aqueous conversion of [Ni(C2O4)2(H2O)2]²⁻ (octahedral, triplet, ligand bound by 4 carboxyl O) to [Ni(C2O4)2(H2O)]²⁻ (square pyramidal, triplet, ligand bound by 4 carboxyl O), balanced by liquid water; ligand, in any protonation state: oxalate / r²SCAN-D4/SMD//B3LYP-D4 with no outer waters (remark: not checked against measurements) / standard free energy change ΔG° at 25 °C 19.8 kJ mol⁻¹
aqueous conversion of [MoO(HO2)(O2)2(H2O)]⁻ (roughly pentagonal bipyramidal, singlet, ligand bound by 5 O, protonated at O) to [MoO(HO2)(O2)2]⁻ (pentagonal pyramidal, singlet, ligand bound by 5 O, protonated at O), balanced by liquid water; ligand, in any protonation state: peroxide / ωB97M-V/SMD//B3LYP-D4 with no outer waters (remark: not checked against measurements) / standard free energy change ΔG° at 25 °C -6.4 kJ mol⁻¹
aqueous conversion of [RuO2(H2O)4]²⁺ (octahedral, triplet) to [RuO2(H2O)4]²⁺ (octahedral, singlet) / LC-ωPBE-D3(BJ)/SMD//B3LYP-D4 with no outer waters (remark: not checked against measurements) / standard free energy change ΔG° at 25 °C 35.5 kJ mol⁻¹
the aqueous conversion of [TiO(CH4N2O)(OH)2(H2O)2] (distorted octahedral, singlet, ligand bound by 1 carbonyl O) to [TiO(CH4N2O)(OH)2] (tetrahedral, singlet, ligand bound by 1 carbonyl O), balanced by liquid water; ligand, in any protonation state: urea / PBE0-D3(BJ)/SMD//B3LYP-D4 with no outer waters (remark: not checked against measurements) / standard free energy change ΔG° at 25 °C -14.5 kJ mol⁻¹
aqueous conversion of [Ga(C2H8N2)(OH)(H2O)3]²⁺ (octahedral, singlet, ligand bound by 2 amine N) to [Ga(C2H9N2)(OH)2(H2O)2]²⁺ (trigonal bipyramidal, singlet, ligand bound by 1 amine N, protonated at amine N), balanced by liquid water; ligand, in any protonation state: ethylenediamine / ωB97M-V/SMD//B3LYP-D4 with 12 explicit outer waters and a learned potential's vibrations (remark: not checked against measurements; unsure by about 10 kJ/mol) / standard free energy change ΔG° at 25 °C 32.0 kJ mol⁻¹
the aqueous conversion of [InCl2(OH)(H2O)3] (octahedral, singlet) to [InCl2(OH)(H2O)] (tetrahedral, singlet), balanced by liquid water / PBE0-D3(BJ)/SMD//B3LYP-D4 with no outer waters (remark: not checked against measurements) / standard free energy change ΔG° at 25 °C -3.4 kJ mol⁻¹
aqueous conversion of [Cu(HPO4)(H2O)4] (square pyramidal, doublet, ligand bound by 1 phosphoryl O, protonated at phosphoryl O) to [Cu(HPO4)(H2O)4] (octahedral, doublet, ligand bound by 2 phosphoryl O, protonated at phosphoryl O), ligand, in any protonation state: phosphate / r²SCAN-D4/SMD//B3LYP-D4 with no outer waters (remark: not checked against measurements) / standard free energy change ΔG° at 25 °C 1.6 kJ mol⁻¹
aqueous conversion of [VO2(C2H4O2)(H2O)3]⁺ (distorted octahedral, singlet, ligand bound by 1 carboxyl O, protonated at carboxyl O) to [VO2(C2H4O2)(H2O)2]⁺ (trigonal bipyramidal, singlet, ligand bound by 1 carboxyl O, protonated at carboxyl O), balanced by liquid water; ligand, in any protonation state: acetate / ωB97M-V/SMD//B3LYP-D4 with no outer waters (remark: not checked against measurements) / standard free energy change ΔG° at 25 °C 5.4 kJ mol⁻¹
aqueous conversion of [Ag(NH3)(H2O)3]⁺ (roughly tetrahedral, singlet) to [Ag(NH3)(H2O)]⁺ (linear, singlet), H₂O(l) used to balance the equation / PBE0-D3(BJ)/SMD//B3LYP-D4 with no outer waters (remark: not checked against measurements) / standard free energy change ΔG° at 25 °C -17.3 kJ mol⁻¹
aqueous conversion of [Fe(NH3)3(OH)(H2O)2]²⁺ (octahedral, sextet) to [Fe(NH3)3(OH)(H2O)2]²⁺ (octahedral, doublet) / LC-ωPBE-D3(BJ)/SMD//B3LYP-D4 with no outer waters (remark: not checked against measurements) / standard free energy change ΔG° at 25 °C 29.3 kJ mol⁻¹
aqueous conversion of [La(C2H6O7P2)(H2O)6]⁺ (square antiprismatic, singlet, ligand bound by 2 phosphoryl O, protonated at alcohol O and phosphoryl O ×2) to [La(C2H6O7P2)(H2O)6]⁺ (dodecahedral, singlet, ligand bound by 2 phosphoryl O, protonated at alcohol O and phosphoryl O ×2), ligand, in any protonation state: 1-hydroxyethane-1,1-diphosphonate / r²SCAN-D4/SMD//B3LYP-D4 with no outer waters (remark: not checked against measurements) / standard free energy change ΔG° at 25 °C -0.7 kJ mol⁻¹
aqueous conversion of [Ga(C3H5NO2S)(H2O)3]⁺ (octahedral, singlet, ligand bound by 1 amine N, 1 carboxyl O and 1 thiol S) to [Ga(C3H6NO2S)(OH)(H2O)2]⁺ (trigonal bipyramidal, singlet, ligand bound by 1 carboxyl O and 1 thiol S, protonated at amine N), balanced by liquid water; ligand, in any protonation state: L-cysteinate / r²SCAN-D4/SMD//B3LYP-D4 with no outer waters (remark: not checked against measurements) / standard free energy change ΔG° at 25 °C 7.2 kJ mol⁻¹
aqueous conversion of [Sb(C2O4)(OH)(H2O)] (distorted seesaw, singlet, ligand bound by 2 carboxyl O) to [Sb(C2O4)(OH)] (trigonal pyramidal, singlet, ligand bound by 2 carboxyl O), balanced by liquid water; ligand, in any protonation state: oxalate / r²SCAN-D4/SMD//B3LYP-D4 with no outer waters (remark: not checked against measurements) / standard free energy change ΔG° at 25 °C 13.1 kJ mol⁻¹
aqueous conversion of [Zn(C2H8N2)(OH)(H2O)2]⁺ (distorted trigonal bipyramidal, singlet, ligand bound by 2 amine N) to [Zn(C2H8N2)(OH)(H2O)]⁺ (tetrahedral, singlet, ligand bound by 2 amine N), balanced by liquid water; ligand, in any protonation state: ethylenediamine / r²SCAN-D4/SMD//B3LYP-D4 with no outer waters (remark: not checked against measurements) / standard free energy change ΔG° at 25 °C -4.0 kJ mol⁻¹
aqueous conversion of [CdF3(H2O)2]⁻ (distorted trigonal bipyramidal, singlet) to [CdF3(H2O)]⁻ (tetrahedral, singlet), H₂O(l) used to balance the equation / r²SCAN-D4/SMD//B3LYP-D4 with no outer waters (remark: not checked against measurements) / standard free energy change ΔG° at 25 °C 4.3 kJ mol⁻¹
aqueous conversion of [Ce(C3H2O4)(H2O)8]⁺ (tricapped trigonal prismatic, doublet, ligand bound by 1 carboxyl O) to [Ce(C3H2O4)(H2O)5]⁺ (capped trigonal prismatic, doublet, ligand bound by 2 carboxyl O), balanced by liquid water; ligand, in any protonation state: malonate / LC-ωPBE-D3(BJ)/SMD//B3LYP-D4 with no outer waters (remark: not checked against measurements) / standard free energy change ΔG° at 25 °C -21.0 kJ mol⁻¹
aqueous conversion of [La(C2H4NO2)(H2O)8]²⁺ (tricapped trigonal prismatic, singlet, ligand bound by 1 carboxyl O) to [La(C2H4NO2)(H2O)7]²⁺ (dodecahedral, singlet, ligand bound by 1 carboxyl O), balanced by liquid water; ligand, in any protonation state: glycinate / LC-ωPBE-D3(BJ)/SMD//B3LYP-D4 with no outer waters (remark: not checked against measurements) / standard free energy change ΔG° at 25 °C -13.5 kJ mol⁻¹
aqueous conversion of [MoO2(C2H3O2)(OH)(H2O)2] (octahedral, singlet, ligand bound by 1 carboxyl O) to [MoO2(C2H3O2)(OH)(H2O)] (octahedral, singlet, ligand bound by 2 carboxyl O), balanced by liquid water; ligand, in any protonation state: acetate / ωB97M-V/SMD//B3LYP-D4 with 12 explicit outer waters and a learned potential's vibrations (remark: not checked against measurements; unsure by about 10 kJ/mol) / standard free energy change ΔG° at 25 °C 7.0 kJ mol⁻¹
aqueous conversion of [Ni(NO2)(H2O)4]⁺ (distorted octahedral, triplet, ligand bound by 2 O) to [Ni(NO2)(H2O)5]⁺ (octahedral, triplet, ligand bound by 1 N), balanced by liquid water; ligand, in any protonation state: nitrite / ωB97M-V/SMD//B3LYP-D4 with no outer waters (remark: not checked against measurements) / standard free energy change ΔG° at 25 °C 3.6 kJ mol⁻¹
the aqueous conversion of [Zn(C6H6O7)(H2O)3] (octahedral, singlet, ligand bound by 1 alcohol OH and 2 carboxyl O, protonated at carboxyl O and coordinated alcohol O) to [Zn(C6H6O7)(H2O)4] (octahedral, singlet, ligand bound by 1 alcohol OH and 1 carboxyl O, protonated at carboxyl O and coordinated alcohol O), balanced by liquid water; ligand, in any protonation state: citrate / r²SCAN-D4/SMD//B3LYP-D4 with no outer waters (remark: not checked against measurements) / standard free energy change ΔG° at 25 °C 4.0 kJ mol⁻¹
aqueous conversion of [Ge(C2H3O2)(OH)3(H2O)] (trigonal bipyramidal, singlet, ligand bound by 1 carboxyl O) to [Ge(C2H4O2)(OH)4] (trigonal bipyramidal, singlet, ligand bound by 1 carboxyl O, protonated at carboxyl O), balanced by liquid water; ligand, in any protonation state: acetate / r²SCAN-D4/SMD//B3LYP-D4 with no outer waters (remark: not checked against measurements) / standard free energy change ΔG° at 25 °C 0.8 kJ mol⁻¹
aqueous conversion of [Ti(C7H5O2)(OH)3(H2O)2] (octahedral, singlet, ligand bound by 1 carboxyl O) to [Ti(C7H5O2)(OH)3(H2O)] (octahedral, singlet, ligand bound by 2 carboxyl O), balanced by liquid water; ligand, in any protonation state: benzoate / ωB97M-V/SMD//B3LYP-D4 with 12 explicit outer waters and a learned potential's vibrations (remark: not checked against measurements; unsure by about 10 kJ/mol) / standard free energy change ΔG° at 25 °C 0.0 kJ mol⁻¹
aqueous conversion of [La(OH)2(H2O)5]⁺ (distorted pentagonal bipyramidal, singlet) to [La(OH)2(H2O)3]⁺ (square pyramidal, singlet), H₂O(l) used to balance the equation / LC-ωPBE-D3(BJ)/SMD//B3LYP-D4 with no outer waters (remark: not checked against measurements) / standard free energy change ΔG° at 25 °C -17.5 kJ mol⁻¹
aqueous conversion of [Zn(HO2)(OH)(H2O)3] (trigonal bipyramidal, singlet, ligand bound by 1 O, protonated at O) to [Zn(HO2)(OH)(H2O)2] (tetrahedral, singlet, ligand bound by 1 O, protonated at O), balanced by liquid water; ligand, in any protonation state: peroxide / ωB97M-V/SMD//B3LYP-D4 with 12 explicit outer waters and a learned potential's vibrations (remark: not checked against measurements; unsure by about 10 kJ/mol) / standard free energy change ΔG° at 25 °C 8.0 kJ mol⁻¹